Simulation summary

TASK on r²SCAN geometries predicts that germanium-doped AlP (F-43m) with a dopant concentration of 7.6×10²⁰ atoms/cm³ (3.12% of the phosphorus replaced) (periodic array of neutral dopants, at the undoped r2SCAN lattice, site symmetry -43m, no spin-orbit coupling) (remark: not checked against measurements; another form is close in energy, and other methods may prefer it; its carriers are neither clearly free nor bound) has a shift due to doping of the lowest-lying minority-spin state of the split conduction band minimum (CBM) of 0.004 eV, a spectral weight w of the lowest-lying sublevel of the minority-spin conduction-band edge of 33 %, a shift due to doping of the second-lowest minority-spin level arising from the splitting of the conduction band minimum (CBM) of 0.050 eV and a spectral weight of the next-to-lowest minority-spin level formed by the splitting of the bottom of the conduction band of 66 %.
r²SCAN gives heavily W-doped α-Ga$_{2}$O$_{3}$ (R-3c), [W] = 6.5×10²⁰ cm⁻³ (1.56% of Ga sites) (periodic array of neutral dopants, at the undoped r2SCAN lattice, no spin-orbit coupling) (remark: not checked against measurements; the conduction band edge is ill-defined) a ΔE on doping (lowest sublevel of the split CB edge, majority spin) of 0.018 eV, a spectral weight carried by the lowest component of the split majority-spin conduction band edge of 77 %, a ΔE on doping (2nd-lowest sublevel of the split CB edge, majority spin) of 0.070 eV and a spectral weight of the second-lowest CBM-derived level (majority spin) of 22 %.